We ran r2SCAN on TiAg₆Al₂(109) (I4/mmm) and found that its work function is 4.46 eV.
When HfTa₂C₂(011) (Immm) is calculated with r2SCAN, the work function is 3.91 eV.